Computed values

With transition-state theory on r²SCAN+rVV10, we obtain for the reaction Si-Si + H2 → Si-H + H-Si of one molecule with one Si-Si bond in amorphous hydrogenated silicon carbide (a-SiC:H) containing 42 at.% hydrogen (Si40C44H60 model) (at one 2.28 Å bond picked as typical, with the attacked Si bonded to 2 C and 2 Si, and the leaving Si to 3 C and 1 Si at angles of 103°, 112° and 117° to the bond) (remark: not checked against measurements; the glass is a bond-switching model; other bonds change too; leaves out any barrier to the bond's final parting; no tunnelling or back reaction) a log10 of the attempt frequency in s⁻¹ at 25 °C, including the zero-point energy factor of 11.1, a base-10 logarithm of the unimolecular rate constant in s⁻¹ for reaction of the pre-reactive complex at 400 °C of -7.6, a common logarithm of the rate per bond in s⁻¹ at sorption equilibrium with 1 bar of gas at 400 °C of -13.0, a log10 of the attempt frequency in s⁻¹ at 400 °C, including the zero-point energy factor of 10.8, a base-10 logarithm of the unimolecular rate constant in s⁻¹ for reaction of the pre-reactive complex at 900 °C of 0.0 and a common logarithm of the rate per bond in s⁻¹ at sorption equilibrium with 1 bar of gas at 900 °C of -4.7. Calculations on the reaction Si-CH3 + H2O → Si-OH + CH4 of one molecule with one Si-CH3 bond in porous carbon-doped oxide (SiCOH) with a methyl-to-silicon ratio of 2:3 (Si27C18O45H54 supercell) (at one 1.84 Å bond picked as typical, with the attacked Si bonded to 3 O and 1 C, and the leaving C to 3 H and 1 Si at angles of 111°, 111° and 112° to the bond) with transition-state theory on r²SCAN+rVV10 (remark: not checked against measurements; the glass is a bond-switching model; no tunnelling or back reaction) yield a log10 of the attempt frequency in s⁻¹ at 900 °C, including the zero-point energy factor of 12.4. Calculations on the reaction P-O + NH3 → P-NH2 + H-O of one molecule with one P-O bond in BPSG with an atomic ratio B:P:Si = 3:2:14 (modeled as Si28B6P4O75) (at one 1.56 Å bond picked as typical, with the attacked P bonded to 4 O, and the leaving O to 1 P and 1 Si at an angle of 151° to the bond) with transition-state theory on r²SCAN+rVV10 (remark: not checked against measurements; the glass is a bond-switching model; the highest of 2 saddles; the H passes by way of another atom; a higher saddle may lie on the way; no tunnelling or back reaction) yield a log10 of the attempt frequency in s⁻¹ at 900 °C, including the zero-point energy factor of 10.7. With transition-state theory on r²SCAN+rVV10, we obtain for the reaction Si-H + CH3OH → Si-OCH3 + H2 of one molecule with one Si-H bond in hydrogenated amorphous SiCN with 39 atomic percent hydrogen (simulated as Si36N22C28H54) (at one 1.49 Å bond picked as typical, with the attacked Si bonded to 1 H, 2 N and 1 C, and the leaving H to 1 Si) (remark: not checked against measurements; the glass is a bond-switching model; no tunnelling or back reaction) a log10 of the attempt frequency in s⁻¹ at 900 °C, including the zero-point energy factor of 13.1. With transition-state theory on r²SCAN+rVV10, we obtain for the reaction Si-O + H2O → Si-OH + H-O of one molecule with one Si-O bond in amorphous SiOCN with 11 at.% H (Si40O40N18C10H14 model) (at one 1.63 Å bond picked as typical, with the attacked Si bonded to 2 O, 1 N and 1 C, and the leaving O to 2 Si at an angle of 126° to the bond) (remark: not checked against measurements; the glass is a bond-switching model; the attacked bond doesn't fully break; no tunnelling or back reaction) a log10 of the attempt frequency in s⁻¹ at 900 °C, including the zero-point energy factor of 12.3. Calculations on the reaction Si-N + HF → Si-F + H-N of one molecule with one Si-N bond in a-SiN:H with 20 at.% H (Si44N62H26 model) (at one 1.8 Å bond picked as typical, with the attacked Si bonded to 4 N, and the leaving N to 3 Si at angles of 113° and 140° to the bond) with transition-state theory on r²SCAN+rVV10 (remark: not checked against measurements; the glass is a bond-switching model; the attacked bond doesn't fully break; a higher saddle may lie on the way; no tunnelling or back reaction) yield a log10 of the attempt frequency in s⁻¹ at 900 °C, including the zero-point energy factor of 12.4. With transition-state theory on r²SCAN+rVV10, we obtain for the reaction Ge-O + HF → Ge-F + H-O of one molecule with one Ge-O bond in glassy GeO2 (at one 1.76 Å bond picked as typical, with the attacked Ge bonded to O at 1.75, O at 1.76, O at 1.77 and O at 1.77 Å, and the leaving O to 2 Ge at an angle of 126° to the bond) (remark: not checked against measurements; a learned potential made the glass; the attacked bond doesn't fully break; no tunnelling or back reaction) a log10 of the attempt frequency in s⁻¹ at 25 °C, including the zero-point energy factor of 13.6, a base-10 logarithm of the unimolecular rate constant in s⁻¹ for reaction of the pre-reactive complex at 400 °C of 5.4, a common logarithm of the rate per bond in s⁻¹ at sorption equilibrium with 1 bar of gas at 400 °C of 2.5, a log10 of the attempt frequency in s⁻¹ at 400 °C, including the zero-point energy factor of 13.0, a base-10 logarithm of the unimolecular rate constant in s⁻¹ for reaction of the pre-reactive complex at 900 °C of 8.4 and a common logarithm of the rate per bond in s⁻¹ at sorption equilibrium with 1 bar of gas at 900 °C of 3.8. With transition-state theory on r²SCAN+rVV10, we obtain for the reaction B-C + NH3 → B-NH2 + H-C of one molecule with one B-C bond in amorphous SiBCN with 8% H (modelled as Si28B24N54C8H10) (at one 1.64 Å bond picked for a low transition state and for a low product, with the attacked B bonded to 1 N and 2 C, and the leaving C to 2 B and 2 Si at angles of 91°, 117° and 121° to the bond) (remark: not checked against measurements; the glass is a bond-switching model; no tunnelling or back reaction) a log10 of the attempt frequency in s⁻¹ at 25 °C, including the zero-point energy factor of 14.7, a log10 of the attempt frequency in s⁻¹ at 400 °C, including the zero-point energy factor of 13.8 and a log10 of the attempt frequency in s⁻¹ at 900 °C, including the zero-point energy factor of 13.5. Calculations on the reaction Si-N + H2O → Si-OH + H-N of one molecule with one Si-N bond in hydrogenated amorphous SiCN with 21 atomic percent hydrogen (simulated as Si46N32C26H28) (at one 1.79 Å bond picked as typical, with the attacked Si bonded to 3 N and 1 C, and the leaving N to 3 Si at angles of 116° and 120° to the bond) with transition-state theory on r²SCAN+rVV10 (remark: not checked against measurements; the glass is a bond-switching model; the attacked bond doesn't fully break; a higher saddle may lie on the way; no tunnelling or back reaction) yield a log10 of the attempt frequency in s⁻¹ at 25 °C, including the zero-point energy factor of 14.1, a log10 of the attempt frequency in s⁻¹ at 400 °C, including the zero-point energy factor of 13.1 and a log10 of the attempt frequency in s⁻¹ at 900 °C, including the zero-point energy factor of 12.7. Calculations on the reaction In-O + H2O → In-OH + H-O of one molecule with one In-O bond in glassy InGaZnO4 (at one 2.09 Å bond picked as typical, with the attacked In bonded to 5 O, and the leaving O to 1 Ga, 1 Zn and 1 In at angles of 102° and 137° to the bond) with transition-state theory on r²SCAN+rVV10 (remark: not checked against measurements; a learned potential made the glass; other bonds change too; includes the molecule's move from another atom, where it may react more easily; rough, as the saddle's unstable mode wasn't resolved; the attacked bond doesn't fully break; no tunnelling or back reaction) yield a log10 of the attempt frequency in s⁻¹ at 25 °C, including the zero-point energy factor of 13.0, a log10 of the attempt frequency in s⁻¹ at 400 °C, including the zero-point energy factor of 13.1 and a log10 of the attempt frequency in s⁻¹ at 900 °C, including the zero-point energy factor of 13.2. With transition-state theory on r²SCAN+rVV10, we obtain for the reaction Si-O + HBr → Si-Br + H-O of one molecule with one Si-O bond in glassy SiO2 (at one 1.63 Å bond picked for a low transition state, with the attacked Si bonded to 4 O, and the leaving O to 2 Si at an angle of 122° to the bond) (remark: not checked against measurements; a learned potential made the glass; rough, as the saddle's unstable mode wasn't resolved; no tunnelling or back reaction) a log10 of the attempt frequency in s⁻¹ at 25 °C, including the zero-point energy factor of 9.6, a base-10 logarithm of the unimolecular rate constant in s⁻¹ for reaction of the pre-reactive complex at 400 °C of 1.1, a common logarithm of the rate per bond in s⁻¹ at sorption equilibrium with 1 bar of gas at 400 °C of -1.3, a log10 of the attempt frequency in s⁻¹ at 400 °C, including the zero-point energy factor of 10.3, a base-10 logarithm of the unimolecular rate constant in s⁻¹ for reaction of the pre-reactive complex at 900 °C of 5.2 and a common logarithm of the rate per bond in s⁻¹ at sorption equilibrium with 1 bar of gas at 900 °C of 1.5. Calculations on the reaction Si-O + H2 → Si-H + H-O of one molecule with one Si-O bond in glassy HfSiO4 (at one 1.6 Å bond picked for a low product, with the attacked Si bonded to 4 O, and the leaving O to 2 Si at an angle of 130° to the bond) with transition-state theory on r²SCAN+rVV10 (remark: not checked against measurements; a learned potential made the glass; the attacked bond doesn't fully break; no tunnelling or back reaction) yield a log10 of the attempt frequency in s⁻¹ at 25 °C, including the zero-point energy factor of 12.8, a log10 of the attempt frequency in s⁻¹ at 400 °C, including the zero-point energy factor of 12.5 and a log10 of the attempt frequency in s⁻¹ at 900 °C, including the zero-point energy factor of 12.3. With transition-state theory on r²SCAN+rVV10, we obtain for the reaction P=O + HF → P(F)-OH of one molecule with one P=O bond in PSG with a cation fraction P/(P + Si) of 1/9 (model Si32P4O74) (at one 1.45 Å bond picked as typical, with the attacked P bonded to O at 1.45, O at 1.55, O at 1.55 and O at 1.59 Å, and the double bond's O to 1 P) (remark: not checked against measurements; the glass is a bond-switching model; no tunnelling or back reaction) a log10 of the attempt frequency in s⁻¹ at 900 °C, including the zero-point energy factor of 12.0. With transition-state theory on r²SCAN+rVV10, we obtain for the reaction Si-O + HBr → Si-Br + H-O of one molecule with one Si-O bond in glassy Si2N2O (at one 1.63 Å bond picked for a low transition state and for a low product, with the attacked Si bonded to 3 O and 1 N, and the leaving O to 2 Si at an angle of 120° to the bond) (remark: not checked against measurements; a learned potential made the glass; rough, as the saddle's unstable mode wasn't resolved; the attacked bond doesn't fully break; no tunnelling or back reaction) a log10 of the attempt frequency in s⁻¹ at 900 °C, including the zero-point energy factor of 11.9.